At the optB88-vdW level, 2H-WSe2 (P63/mmc) (-2.4% uniaxial strain along [0001]) shows an elastic strain energy of 2.020 meV/atom and a uniaxial stress (tension positive) of -1.316 GPa.
According to optB88-vdW, pyrite-type CdS2 (+1% [111] uniaxial strain) has an atomic volume of 22.0 A^3/atom.